Relaxed structures from a DFT study of Ni(dmap)2 adsorbed on Al/Ni-terminated NiAl(110) precovered with 7.3 CH3 per nm²

They can include metastable forms and reference structures, such as a clean host or a free molecule. Learned potentials proposed many of the starting structures, and made any amorphous part.

A slab (Al56C22H60N2Ni57O2), relaxed in rev-vdW-DF2 with the first 56 atoms held:
199
Lattice="14.112 0 0 -4.704 11.6418 0 0 0 27.5" pbc="T T F"
Ni 0 0 6
Ni 7.056 0 6
Al 4.704 0.832 6
Al 11.76 0.832 6
Ni 2.352 1.663 6
Ni 9.408 1.663 6
Al 0 2.495 6
Al 7.056 2.495 6
Ni 4.704 3.326 6
Ni 11.76 3.326 6
Al 2.352 4.158 6
Al 9.408 4.158 6
Ni 0 4.989 6
Ni 7.056 4.989 6
Al -2.352 5.821 6
Al 4.704 5.821 6
Ni 2.352 6.652 6
Ni 9.408 6.652 6
Al 0 7.484 6
Al 7.056 7.484 6
Ni -2.352 8.316 6
Ni 4.704 8.316 6
Al 2.352 9.147 6
Al 9.408 9.147 6
Ni 0 9.979 6
Ni 7.056 9.979 6
Al -2.352 10.81 6
Al 4.704 10.81 6
Ni 3.528 0 8.037
Ni 10.584 0 8.037
Al 1.176 0.832 8.037
Al 8.232 0.832 8.037
Ni 5.88 1.663 8.037
Ni 12.936 1.663 8.037
Al 3.528 2.495 8.037
Al 10.584 2.495 8.037
Ni 1.176 3.326 8.037
Ni 8.232 3.326 8.037
Al -1.176 4.158 8.037
Al 5.88 4.158 8.037
Ni 3.528 4.989 8.037
Ni 10.584 4.989 8.037
Al 1.176 5.821 8.037
Al 8.232 5.821 8.037
Ni -1.176 6.652 8.037
Ni 5.88 6.652 8.037
Al 3.528 7.484 8.037
Al 10.584 7.484 8.037
Ni 1.176 8.316 8.037
Ni 8.232 8.316 8.037
Al -1.176 9.147 8.037
Al 5.88 9.147 8.037
Ni -3.528 9.979 8.037
Ni 3.528 9.979 8.037
Al 1.176 10.81 8.037
Al 8.232 10.81 8.037
Al 4.695 0.793 10.02
Al 11.778 0.791 10.049
Al 2.383 4.144 9.971
Al 9.44 4.11 9.975
Al 0.036 7.459 9.985
Al 7.086 7.45 9.988
Al 2.348 9.115 10.022
Ni 7.044 9.919 10.043
Ni 0.001 9.956 10.025
Al -2.337 10.788 10.018
Ni 7.084 0.004 10.054
Ni 2.358 1.644 10.097
Ni 9.409 1.611 10.131
Al 0.012 2.48 10.101
Al 7.076 2.473 10.102
Ni 4.724 3.316 10.094
Ni 11.799 3.3 10.129
Ni 0.006 4.949 10.12
Ni 7.059 4.935 10.101
Al -2.321 5.783 10.143
Al 4.737 5.796 10.132
Ni 9.476 6.622 10.113
Ni 2.427 6.652 10.126
Ni -2.341 8.256 10.128
Ni 4.716 8.268 10.147
Al 9.442 9.108 10.055
Al 4.719 10.79 10.062
Ni -4.651 11.638 10.052
Ni 5.806 1.571 11.914
Ni 1.3 3.445 11.93
Ni 8.343 3.373 11.947
Ni 8.224 8.281 11.942
Ni 3.447 9.918 11.879
Ni 12.918 1.549 12.007
Ni 3.451 4.911 11.965
Ni 10.481 4.866 11.96
Al 8.236 5.821 12.021
Al 1.19 5.871 12.036
Ni 5.993 6.738 11.968
Ni -1.049 6.768 11.965
Ni 1.153 8.338 11.973
Al -1.156 9.195 12.046
Ni -3.486 9.964 11.953
Al 8.288 10.714 11.995
Ni -1.201 11.64 12.019
Ni 5.935 11.609 12.024
Al 3.56 2.429 12.107
Al 10.634 2.399 12.109
Al 5.867 9.192 12.148
Al 1.173 10.784 12.083
Al 1.151 0.86 12.154
Al 8.194 0.8 12.306
Al -1.158 4.148 12.311
Al 5.909 4.107 12.31
Al 3.575 7.445 12.393
Al 10.628 7.413 12.355
C 9.732 3.605 13.691
C 2.675 3.655 13.69
C 7.42 6.94 13.657
C 0.375 6.989 13.689
C -1.935 10.268 13.714
C 5.768 10.243 13.932
C 0.213 1.121 13.972
H 13.264 1.481 14.006
H 8.676 3.528 14.026
H 1.617 3.636 14.021
H -0.681 6.937 14.029
H 6.367 6.894 14.009
H 7.83 7.915 13.997
H 0.78 7.964 14.033
H -3.007 10.173 13.992
H 5.875 11.358 13.998
H 3.106 4.607 14.059
H 10.131 4.563 14.075
H -1.598 11.273 14.053
C 7.929 0.799 14.33
H 10.265 2.82 14.27
H 3.181 2.86 14.28
H 0.907 6.224 14.29
H 7.956 6.175 14.255
C 5.885 4.091 14.36
C -1.205 4.212 14.359
C 10.605 7.392 14.408
C 3.587 7.471 14.443
H -1.394 9.543 14.353
H 4.821 10.014 14.441
H 0.192 0.145 14.479
H 6.606 9.852 14.535
H 7.075 1.436 14.609
H 0.777 1.837 14.589
H 5.487 3.133 14.729
H -1.768 5.09 14.712
H 3.01 11.42 14.683
H 12.417 3.316 14.767
H 6.893 4.207 14.789
H -0.2 4.26 14.806
H 5.255 4.903 14.756
H 10.242 6.436 14.82
H -2.509 7.565 14.842
H 4.611 7.569 14.836
H 9.941 8.186 14.785
H 3.009 8.335 14.81
H 8.821 1.163 14.862
H 3.15 6.561 14.886
H 9.916 10.229 16.009
H 7.946 11.228 16.001
H 10.393 0.516 16.476
H 11.646 1.792 16.489
H 7.861 7.022 16.473
H 6.443 8.114 16.495
H -2.856 11.201 16.701
C -3.556 10.366 16.889
C 11.279 0.892 17.008
H 6.267 6.393 17.012
C 6.935 7.275 17.003
H -3.005 9.437 17.075
C 7.64 11.445 17.052
H 0.059 1.025 17.351
H 9.566 6.363 17.64
O 7.138 10.285 17.671
C 13.573 0.234 17.841
H 10.974 1.169 18.029
N 9.713 10.66 18.071
Ni 8.476 9.187 18.263
N 7.254 7.694 18.388
H 5.517 8.864 18.559
C 9.465 6.717 18.695
H 13.242 0.591 18.829
O 9.826 8.073 18.797
H 7.538 5.635 18.913
H 1.875 0.031 19.084
C 8.004 6.619 19.111
H 5.332 7.156 19.12
C 6 8.036 19.091
H 11.417 5.994 19.253
C -3.528 10.834 19.252
H -2.975 9.903 19.418
H 10.124 4.786 19.469
C 10.373 5.855 19.563
H 6.235 8.352 20.115
H -4.15 11.046 20.13
H 7.935 6.841 20.187
H 10.283 6.154 20.619

A slab (Al56C22H60N2Ni57O2, net moment 0.2 μB), relaxed in rev-vdW-DF2 with the first 56 atoms held:
199
Lattice="14.112 0 0 -4.704 11.6418 0 0 0 27.5" pbc="T T F"
Ni 0 0 6
Ni 7.056 0 6
Al 4.704 0.832 6
Al 11.76 0.832 6
Ni 2.352 1.663 6
Ni 9.408 1.663 6
Al 0 2.495 6
Al 7.056 2.495 6
Ni 4.704 3.326 6
Ni 11.76 3.326 6
Al 2.352 4.158 6
Al 9.408 4.158 6
Ni 0 4.989 6
Ni 7.056 4.989 6
Al -2.352 5.821 6
Al 4.704 5.821 6
Ni 2.352 6.652 6
Ni 9.408 6.652 6
Al 0 7.484 6
Al 7.056 7.484 6
Ni -2.352 8.316 6
Ni 4.704 8.316 6
Al 2.352 9.147 6
Al 9.408 9.147 6
Ni 0 9.979 6
Ni 7.056 9.979 6
Al -2.352 10.81 6
Al 4.704 10.81 6
Ni 3.528 0 8.037
Ni 10.584 0 8.037
Al 1.176 0.832 8.037
Al 8.232 0.832 8.037
Ni 5.88 1.663 8.037
Ni 12.936 1.663 8.037
Al 3.528 2.495 8.037
Al 10.584 2.495 8.037
Ni 1.176 3.326 8.037
Ni 8.232 3.326 8.037
Al -1.176 4.158 8.037
Al 5.88 4.158 8.037
Ni 3.528 4.989 8.037
Ni 10.584 4.989 8.037
Al 1.176 5.821 8.037
Al 8.232 5.821 8.037
Ni -1.176 6.652 8.037
Ni 5.88 6.652 8.037
Al 3.528 7.484 8.037
Al 10.584 7.484 8.037
Ni 1.176 8.316 8.037
Ni 8.232 8.316 8.037
Al -1.176 9.147 8.037
Al 5.88 9.147 8.037
Ni -3.528 9.979 8.037
Ni 3.528 9.979 8.037
Al 1.176 10.81 8.037
Al 8.232 10.81 8.037
Al 4.718 0.81 10.021
Al 0 2.447 10.007
Al 7.046 2.46 10.014
Al -2.331 5.787 9.975
Al 4.73 5.796 9.974
Al 2.388 9.12 9.987
Al 9.439 9.125 9.991
Al 4.701 10.776 10.02
Ni 2.357 11.618 10.02
Al 11.776 0.814 10.066
Ni 2.417 1.671 10.067
Ni 9.437 1.668 10.052
Ni 4.693 3.289 10.126
Ni 11.751 3.284 10.121
Al 9.424 4.142 10.103
Al 2.37 4.152 10.099
Ni 0.018 4.976 10.084
Ni 7.074 4.982 10.09
Ni 2.357 6.616 10.109
Ni 9.411 6.612 10.104
Al 0.027 7.45 10.135
Al 7.087 7.463 10.138
Ni -2.288 8.296 10.118
Ni 4.778 8.308 10.13
Ni 0.008 9.916 10.118
Ni 7.067 9.936 10.15
Al -2.315 10.788 10.066
Ni 9.412 11.594 10.057
Ni 1.101 3.234 11.901
Ni 8.159 3.232 11.912
Ni 3.64 5.082 11.943
Ni 10.689 5.051 11.945
Ni -3.533 9.968 11.945
Ni 5.797 11.58 11.878
Ni 3.585 0.003 11.966
Al 1.25 0.782 12.04
Ni 5.881 1.653 11.992
Ni 13.019 1.657 12.006
Ni -1.278 6.546 11.958
Ni 5.787 6.566 11.962
Al 3.535 7.521 12.037
Al 10.583 7.502 12.032
Ni 1.293 8.403 11.959
Ni 8.348 8.421 11.969
Ni 3.51 9.992 11.968
Al 1.202 10.836 12.029
Al 8.234 0.803 12.084
Al -1.143 4.084 12.098
Al 5.915 4.088 12.107
Al 8.221 10.875 12.151
Al 3.469 2.543 12.315
Al 10.554 2.466 12.292
Al 1.195 5.778 12.3
Al 8.258 5.775 12.293
Al -1.133 9.088 12.352
Al 5.927 9.108 12.386
C 5.129 0.231 13.686
C -2.029 5.292 13.685
C 5.044 5.325 13.685
C 2.707 8.612 13.695
C 9.778 8.628 13.674
H 4.069 0.166 14.01
C 12.827 0.246 13.953
H 5.491 1.237 13.987
H 12.966 1.353 14.025
H 11.029 5.216 14.025
H 3.991 5.28 14.033
H 5.464 6.295 14.025
H 1.645 8.559 14.017
H 8.723 8.608 14.022
H 3.107 9.588 14.041
H 10.203 9.602 13.999
H -1.632 6.254 14.064
C 10.377 2.489 14.323
C 3.139 2.666 14.327
H -1.49 4.513 14.265
H 5.573 4.553 14.284
C 1.15 5.78 14.349
C 8.228 5.811 14.337
H 3.228 7.845 14.303
H 10.297 7.866 14.289
H 0.975 11.155 14.327
C -1.139 9.068 14.404
C 5.915 9.143 14.436
H 11.872 0.028 14.45
H 8.951 11.464 14.547
H 9.63 3.241 14.615
H 2.401 3.449 14.554
H 10.034 1.506 14.686
H 2.733 1.716 14.711
H 0.722 4.839 14.729
H 7.75 4.902 14.731
H 0.539 6.612 14.731
H 7.658 6.677 14.707
H 11.325 2.728 14.831
H 2.157 5.875 14.787
H 9.236 5.863 14.776
H -1.576 8.145 14.816
H -0.125 9.156 14.824
H -1.731 9.915 14.789
H 5.404 10.056 14.785
H 4.054 2.895 14.898
H 5.38 8.279 14.859
H 6.931 9.146 14.862
H 7.577 2.934 15.535
H 7.527 1.171 15.829
H 6.008 2.145 15.9
C 7.083 2.144 16.113
H 5.466 6.283 16.368
H 9.145 4.123 16.569
H 3.79 4.903 16.561
H 2.211 3.076 17.137
H 6.981 6.825 17.144
C 5.899 6.713 17.28
H 9.303 1.761 17.358
H 5.435 7.698 17.474
N 7.26 2.382 17.565
C 3.807 4.452 17.582
O 4.786 3.441 17.657
H 11.277 3.668 17.731
C 9.119 3.948 17.667
H 1.643 4.649 17.754
C 8.71 2.506 17.922
C 2.423 3.878 17.857
H 7.1 0.315 18.035
Ni 6.459 4.093 17.997
H 10.725 5.335 18.046
H 5.555 1.251 18.052
C 10.499 4.273 18.222
C 6.621 1.273 18.307
O 8.135 4.762 18.267
N 5.658 5.801 18.422
H 3.62 6.463 18.497
C 4.197 5.523 18.59
H 2.382 3.454 18.873
H 8.8 2.303 19
H 10.53 4.089 19.307
H 6.732 1.447 19.384
H 7.303 6.535 19.506
H 4.059 5.115 19.603
C 6.224 6.402 19.648
H 5.739 7.375 19.848
H 6.053 5.727 20.495

A slab (Al56C22H60N2Ni57O2), relaxed in rev-vdW-DF2 with the first 56 atoms held:
199
Lattice="14.112 0 0 -4.704 11.6418 0 0 0 27.5" pbc="T T F"
Ni 0 0 6
Ni 7.056 0 6
Al 4.704 0.832 6
Al 11.76 0.832 6
Ni 2.352 1.663 6
Ni 9.408 1.663 6
Al 0 2.495 6
Al 7.056 2.495 6
Ni 4.704 3.326 6
Ni 11.76 3.326 6
Al 2.352 4.158 6
Al 9.408 4.158 6
Ni 0 4.989 6
Ni 7.056 4.989 6
Al -2.352 5.821 6
Al 4.704 5.821 6
Ni 2.352 6.652 6
Ni 9.408 6.652 6
Al 0 7.484 6
Al 7.056 7.484 6
Ni -2.352 8.316 6
Ni 4.704 8.316 6
Al 2.352 9.147 6
Al 9.408 9.147 6
Ni 0 9.979 6
Ni 7.056 9.979 6
Al -2.352 10.81 6
Al 4.704 10.81 6
Ni 3.528 0 8.037
Ni 10.584 0 8.037
Al 1.176 0.832 8.037
Al 8.232 0.832 8.037
Ni 5.88 1.663 8.037
Ni 12.936 1.663 8.037
Al 3.528 2.495 8.037
Al 10.584 2.495 8.037
Ni 1.176 3.326 8.037
Ni 8.232 3.326 8.037
Al -1.176 4.158 8.037
Al 5.88 4.158 8.037
Ni 3.528 4.989 8.037
Ni 10.584 4.989 8.037
Al 1.176 5.821 8.037
Al 8.232 5.821 8.037
Ni -1.176 6.652 8.037
Ni 5.88 6.652 8.037
Al 3.528 7.484 8.037
Al 10.584 7.484 8.037
Ni 1.176 8.316 8.037
Ni 8.232 8.316 8.037
Al -1.176 9.147 8.037
Al 5.88 9.147 8.037
Ni -3.528 9.979 8.037
Ni 3.528 9.979 8.037
Al 1.176 10.81 8.037
Al 8.232 10.81 8.037
Al 4.697 0.781 10.006
Al 11.75 0.798 10.013
Al 2.369 4.122 9.974
Al 9.435 4.135 9.972
Al 0.03 7.463 9.996
Al 7.091 7.459 9.987
Al 9.41 9.116 10.018
Ni 7.063 9.957 10.015
Al 4.716 10.789 10.026
Ni 0.032 0.007 10.051
Ni 7.116 0.005 10.065
Ni 2.337 1.62 10.123
Ni 9.395 1.627 10.123
Al 0.012 2.48 10.098
Al 7.072 2.488 10.1
Ni 4.719 3.309 10.083
Ni 11.779 3.323 10.087
Ni 0 4.951 10.102
Ni 7.064 4.956 10.105
Al -2.324 5.802 10.137
Al 4.729 5.788 10.141
Ni 2.413 6.631 10.123
Ni 9.478 6.647 10.131
Ni 4.712 8.254 10.125
Al 2.386 9.126 10.067
Ni 0.005 9.934 10.06
Al -2.337 10.792 10.064
Ni -2.341 8.272 10.151
Ni 5.794 1.561 11.894
Ni 12.864 1.572 11.909
Ni 1.266 3.384 11.942
Ni 8.351 3.425 11.937
Ni -3.606 9.919 11.881
Ni 3.408 4.874 11.958
Ni 10.489 4.907 11.964
Al 1.165 5.84 12.036
Al 8.237 5.861 12.042
Ni 6.011 6.749 11.964
Ni -1.068 6.757 11.975
Ni 1.174 8.312 11.955
Ni 8.226 8.335 11.959
Al 5.913 9.178 12.029
Ni 3.575 9.979 11.97
Ni -1.112 11.636 12.015
Ni 5.888 11.631 11.992
Al 3.553 2.421 12.096
Al 10.618 2.428 12.097
Al -1.187 9.211 12.149
Al 1.245 10.764 12.052
Al 8.24 10.783 12.077
Al 1.138 0.806 12.311
Al 8.17 0.885 12.307
Al -1.161 4.117 12.296
Al 5.898 4.111 12.266
Al 3.561 7.439 12.327
Al 10.626 7.446 12.398
C 2.677 3.648 13.684
C 9.755 3.67 13.68
C 0.332 6.94 13.681
C 7.379 6.934 13.707
C 5.201 10.234 13.699
H 1.62 3.537 14.009
H 8.708 3.615 14.036
H 10.174 4.63 14.044
H -0.725 6.917 14.024
H 6.318 6.898 14.033
H 0.756 7.912 14.009
C -1.317 10.229 13.951
H 4.134 10.177 14.003
H 5.576 11.234 14.009
H -1.175 11.334 14.037
H 3.032 4.623 14.071
H 7.791 7.904 14.056
C 0.903 0.825 14.34
C 7.928 1.01 14.333
H 3.229 2.881 14.268
H 10.292 2.888 14.258
C 5.878 3.985 14.308
C -1.181 4.064 14.34
H 0.844 6.175 14.3
H 7.896 6.16 14.31
H 5.741 9.507 14.338
C 3.689 7.232 14.356
C 10.614 7.464 14.448
H -2.275 10.006 14.438
H -0.496 9.791 14.543
H 0.097 1.516 14.631
H 7.31 1.872 14.611
H 5.541 2.987 14.628
H 4.292 6.352 14.62
H 7.413 0.109 14.7
H 12.52 3.106 14.696
H 5.189 4.724 14.739
H -4.078 11.462 14.696
H -0.171 4.154 14.765
H 6.869 4.157 14.756
H -1.793 4.879 14.758
H 2.709 7.107 14.839
H 4.17 8.102 14.832
H 10.044 8.338 14.806
H 1.826 1.129 14.861
H 8.891 1.096 14.863
H 10.149 6.562 14.878
H -2.481 7.539 14.864
H 2.181 9.353 15.613
H 1.482 4.81 16.277
H 3.985 10.525 16.267
H 5.796 6.348 16.409
H 1.147 10.506 16.524
H 3.852 5.171 16.639
C 1.687 9.543 16.575
H 6.386 10.862 16.578
H 0.991 8.723 16.791
C 3.74 10.631 17.333
C 1.322 4.733 17.364
H 8.029 0.002 17.498
C 5.971 6.248 17.486
H 0.303 5.077 17.586
N 2.708 9.595 17.645
C 6.195 11.109 17.635
H 10.74 0.554 17.724
H 1.406 3.674 17.656
C 3.766 5.219 17.735
H 6.463 5.279 17.689
O 2.166 6.956 17.738
H 6.6 7.08 17.823
Ni 3.698 7.948 17.868
O 5.226 8.94 18.034
C 2.337 5.605 18.093
C 4.989 10.324 18.142
H 4.093 4.25 18.16
N 4.675 6.313 18.196
H 7.087 10.84 18.216
C 2.035 9.875 18.936
H 1.485 10.832 18.873
H 1.337 9.056 19.146
H 2.185 5.468 19.191
H 4.817 10.608 19.208
C 4.919 6.23 19.655
H 2.779 9.936 19.739
H 5.446 5.288 19.896
H 5.534 7.088 19.952
H 3.966 6.26 20.196

A slab (Al56C22H60N2Ni57O2), relaxed in rev-vdW-DF2 with the first 56 atoms held:
199
Lattice="14.112 0 0 -4.704 11.6418 0 0 0 27.5" pbc="T T F"
Ni 0 0 6
Ni 7.056 0 6
Al 4.704 0.832 6
Al 11.76 0.832 6
Ni 2.352 1.663 6
Ni 9.408 1.663 6
Al 0 2.495 6
Al 7.056 2.495 6
Ni 4.704 3.326 6
Ni 11.76 3.326 6
Al 2.352 4.158 6
Al 9.408 4.158 6
Ni 0 4.989 6
Ni 7.056 4.989 6
Al -2.352 5.821 6
Al 4.704 5.821 6
Ni 2.352 6.652 6
Ni 9.408 6.652 6
Al 0 7.484 6
Al 7.056 7.484 6
Ni -2.352 8.316 6
Ni 4.704 8.316 6
Al 2.352 9.147 6
Al 9.408 9.147 6
Ni 0 9.979 6
Ni 7.056 9.979 6
Al -2.352 10.81 6
Al 4.704 10.81 6
Ni 3.528 0 8.037
Ni 10.584 0 8.037
Al 1.176 0.832 8.037
Al 8.232 0.832 8.037
Ni 5.88 1.663 8.037
Ni 12.936 1.663 8.037
Al 3.528 2.495 8.037
Al 10.584 2.495 8.037
Ni 1.176 3.326 8.037
Ni 8.232 3.326 8.037
Al -1.176 4.158 8.037
Al 5.88 4.158 8.037
Ni 3.528 4.989 8.037
Ni 10.584 4.989 8.037
Al 1.176 5.821 8.037
Al 8.232 5.821 8.037
Ni -1.176 6.652 8.037
Ni 5.88 6.652 8.037
Al 3.528 7.484 8.037
Al 10.584 7.484 8.037
Ni 1.176 8.316 8.037
Ni 8.232 8.316 8.037
Al -1.176 9.147 8.037
Al 5.88 9.147 8.037
Ni -3.528 9.979 8.037
Ni 3.528 9.979 8.037
Al 1.176 10.81 8.037
Al 8.232 10.81 8.037
Al 4.702 0.783 10.008
Al 11.75 0.798 10.014
Al 2.372 4.123 9.974
Al 9.434 4.134 9.974
Al 0.029 7.462 9.991
Al 7.092 7.458 9.986
Al 9.406 9.114 10.021
Ni 7.062 9.956 10.019
Al 4.718 10.791 10.02
Ni 0.029 0.006 10.053
Ni 7.12 0.008 10.066
Ni 2.341 1.619 10.123
Ni 9.397 1.629 10.125
Al 0.014 2.48 10.103
Al 7.073 2.489 10.097
Ni 4.721 3.312 10.082
Ni 11.778 3.32 10.09
Ni 0.002 4.949 10.103
Ni 7.061 4.955 10.108
Al -2.322 5.801 10.139
Al 4.729 5.788 10.135
Ni 2.414 6.635 10.118
Ni 9.481 6.646 10.13
Ni 4.71 8.255 10.117
Al 2.388 9.126 10.069
Ni 0.004 9.933 10.058
Al -2.337 10.793 10.066
Ni -2.341 8.274 10.152
Ni 5.806 1.571 11.899
Ni 12.859 1.569 11.912
Ni 1.28 3.389 11.945
Ni 8.339 3.42 11.941
Ni 1.165 8.307 11.947
Ni -3.61 9.918 11.88
Ni 3.423 4.882 11.955
Ni 10.488 4.904 11.963
Al 1.174 5.84 12.031
Al 8.238 5.86 12.038
Ni 5.999 6.743 11.957
Ni -1.061 6.759 11.972
Ni 8.213 8.33 11.969
Al 5.905 9.174 12.024
Ni 3.59 9.989 11.967
Al 1.249 10.763 12.043
Ni -1.102 11.637 12.011
Ni 5.881 11.631 11.992
Al 3.56 2.421 12.096
Al 10.618 2.428 12.109
Al 8.233 10.782 12.084
Al -1.188 9.214 12.153
Al 1.14 0.806 12.302
Al 8.178 0.881 12.312
Al -1.155 4.12 12.293
Al 5.895 4.117 12.292
Al 3.567 7.427 12.341
Al 10.63 7.446 12.393
C 2.673 3.628 13.683
C 9.749 3.664 13.677
C 0.362 6.958 13.677
C 7.415 6.959 13.694
C 5.138 10.203 13.696
C -1.294 10.241 13.95
H 1.62 3.549 14.022
H 8.693 3.605 14.014
H 10.151 4.632 14.039
H -0.691 6.923 14.029
H 6.356 6.898 14.022
H 0.782 7.931 14.008
H 7.809 7.94 14.037
H 4.084 10.132 14.033
H 5.512 11.198 14.017
H -1.159 11.348 14.022
H 3.07 4.588 14.064
C 0.926 0.827 14.334
C 7.865 1.003 14.328
H 3.213 2.847 14.259
H 10.272 2.899 14.288
C -1.169 4.096 14.338
C 5.848 4.121 14.339
H 0.889 6.194 14.283
H 7.948 6.202 14.304
H 5.694 9.461 14.304
C 3.563 7.399 14.39
C 10.633 7.474 14.442
H -2.248 10.021 14.446
H 7.105 1.768 14.544
H -0.465 9.818 14.544
H 0.16 1.562 14.623
H 7.482 0.041 14.705
H 12.558 3.128 14.689
H 5.429 3.175 14.718
H -1.812 4.89 14.749
H 5.232 4.948 14.727
H -4.107 11.477 14.685
H -0.164 4.221 14.769
H 6.857 4.226 14.766
H 3.111 6.484 14.803
H 4.581 7.464 14.805
H -2.46 7.575 14.847
H 2.99 8.256 14.783
H 10.048 8.338 14.798
H 1.865 1.078 14.852
H 8.771 1.256 14.905
H 10.194 6.566 14.883
H 11.206 0.828 15.554
H 8.749 4.742 16.208
H 12.813 0.716 16.343
H 6.011 10.421 16.39
C 11.774 1.071 16.463
H 11.756 2.156 16.619
H 6.558 0.714 16.695
H 7.242 2.863 16.758
H 4.507 8.563 16.999
C 8.874 4.937 17.284
H 9.869 5.38 17.437
C 6.362 10.58 17.422
H 7.366 10.126 17.535
N 11.144 0.416 17.628
O 9.762 2.726 17.64
H 8.113 5.665 17.606
C 6.47 0.694 17.787
C 7.423 2.945 17.84
Ni 9.323 0.977 17.95
C 4.923 8.596 18.016
H 5.474 1.07 18.085
C 8.765 3.628 18.059
H 5.789 7.916 18.071
H 1.911 11.309 18.141
H 6.566 3.469 18.306
O 4.194 10.875 18.303
N 7.523 1.551 18.373
C 5.314 10.025 18.375
H 12.974 0.412 18.717
H 4.154 8.234 18.713
C 11.929 0.752 18.84
H 11.905 1.84 18.975
H 8.882 3.864 19.144
H 5.733 10.018 19.41
H 11.489 0.265 19.718
C 7.397 1.527 19.85
H 6.396 1.889 20.148
H 7.538 0.495 20.19
H 8.163 2.168 20.302
